DFT results

Formula & Case & Method & Remark & Result \\
\hline
Al at the Σ7 (321)[-111] symmetric tilt grain boundary in fcc Rh & substituting on the most compressed Rh site, one solute atom per 0.81 nm² & DFT-r2SCAN & this method missed its lab check & dopant or impurity segregation energy, bulk Rh substitutional site as zero (negative if trapped) 0.03 eV \\
Co at the Rh/TiN coincidence phase boundary with (111) planes facing each other and N-terminated TiN & one solute atom per 1.00 nm², matched at 16:13 surface cells, rotated by 13.9°, TiN strained by -0.4% and -0.4% & DFT-r2SCAN & not checked against measurements; an idealized interface, with no sites tried inside the TiN & segregation energy at the most stable site, relative to a substitutional site in bulk Rh (negative = favorable segregation) -0.42 eV \\
Ni segregant at the coincidence interface between Rh(111) and β-Si₃N₄(0001) & substituting on the most open Rh site, one solute atom per 1.56 nm², matched at 25:3 surface cells, rotated by 30°, Si3N4 strained by 2% and 2% & DFT-r2SCAN & not checked against measurements; an idealized interface, with no sites tried inside the Si3N4 & dopant or impurity segregation energy, bulk Rh substitutional site as zero (negative if trapped) -0.29 eV \\
Si segregant at the O-terminated Rh(111)/SiO₂(0001) coincidence interface (SiO₂ as α-quartz) & substituting on the most compressed Rh site, one solute atom per 0.81 nm², matched at 13:4 surface cells, rotated by 13.9°, SiO2 strained by -1.5% and -1.5% & DFT-r2SCAN & not checked against measurements; an idealized interface, with no sites tried inside the SiO2; a lower, rearranged form isn't counted & dopant or impurity segregation energy, bulk Rh substitutional site as zero (negative if trapped) -1.25 eV \\